First-principles data

formula & symmetry & case & theory & remark & result & measured \\
\hline
IrPt2 & Immm & (001) surface, 16.7 Å film & DFT-PBE & - & WF 5.34 eV & - \\
D023 zirconium trialuminide & - & Ga$_{Al}$ (site 2 of 3), 16.7% Ga substitution & SCAN & - & average DOS within approximately ±0.4 eV of the Fermi level 0.256 states/eV per atom & - \\
Ruddlesden–Popper Ba$_{3}$Zr$_{2}$O$_{7}$ & - & neutral V$_{O}$ (site 2 of 3), 24-site supercell & DFT-PBE & - & total spin magnetic moment of the cell 0.089 Bohr magnetons; largest on-site spin moment 0.007 Bohr magnetons & - \\
ZnN$_{2}$H$_{4}$Se & P2$_{1}$, no. 4 & neutral N$_{Se}$, 32-site supercell & DFT-PBEsol & - & total spin magnetic moment of the cell 1 Bohr magnetons; largest on-site spin moment 0.581 Bohr magnetons & - \\
MoSnS$_{4}$ & P$\bar{6}$m2, no. 187 & Ta$_{Sn}$, sublattice concentration 1/4 & r²SCAN+D3(BJ) & - & unit-cell edge length a 3.352 Å; unit-cell parameter c 12.23 Å; ⟨d⟩ from the doped site to its 6 NNs 2.438 Å; change in average atomic volume -1.012 % & - \\
Lu2AlGaB8 & Amm2 & - & DFT (LDA) & doubtful: it includes the strain energy of another functional's geometry & E$_{form}$ -0.42 eV per atom & - \\
diamond (carbon) & - & F$_{C}$, sublattice concentration 1/32 & DFT-PBEsol & - & total spin magnetic moment of the cell 1 Bohr magnetons; largest on-site spin moment 0.160 Bohr magnetons & - \\
Rb$_{3}$Bi & P6$_{3}$/mmc, no. 194 & - & DFT-PBE & - & average DOS within approximately ±0.4 eV of the Fermi level 0.143 states/eV per atom & - \\
Au (gold) & I4/mmm, no. 139 & - & DFT (LDA) & - & unit-cell edge length a 3.424 Å; unit-cell parameter c 2.846 Å; density 19.60 g/cm^3; ⟨d$_{NN}$⟩ 2.808 Å; separation of the closest pair of atoms 2.808 Å & Au (native gold, Fm-3m): density 19.3 g/cm³ \\
HfNb$_{3}$Al$_{2}$C$_{2}$ & P3m1, no. 156 & - & rev-vdW-DF2 & - & average DOS within approximately ±0.4 eV of the Fermi level 0.344 states/eV per atom & - \\
In$_{3}$Ga$_{3}$As$_{5}$Sb & P3m1, no. 156 & neutral V$_{Ga}$ (site 1 of 3), 36-site supercell & DFT (LDA) & doubtful & total spin magnetic moment of the cell 0.989 Bohr magnetons & - \\
K$_{2}$GeF$_{6}$ (potassium germanium fluoride) & P$\bar{3}$m1, no. 164 & (10$\bar{1}$0)-oriented surface, t$_{film}$ = 9.7 Å & DFT-PBEsol & - & calculated bandgap energy 6.02 eV & - \\
WTiN$_{2}$ & P$\bar{3}$m1, no. 164 & - & RPBE & doubtful: it includes the strain energy of another functional's geometry & E$_{form}$ -0.72 eV per atom & - \\
CdZn$_{2}$S$_{2}$Se & P3m1, no. 156 & Li$_{Cd}$, sublattice concentration 1/4 & DFT-PBE & doubtful: it includes the strain energy of another functional's geometry & substitution energy -0.55 eV & - \\
2H-tungsten(IV) sulfide & - & F$_{S}$, biaxial ε$_{∥}$ = +2.4% on (0001), doping level 1/16 & r²SCAN+rVV10 & doubtful: it includes the strain energy of another functional's geometry & substitution energy 0.35 eV & - \\
rhombohedral Sb & R-3m & Sn substituting for Sb, under +1.5% of biaxial strain in the (0001) plane, 1 in 32 & PET-OMAD-S (machine-learned potential) & - & substitution energy -0.03 eV & - \\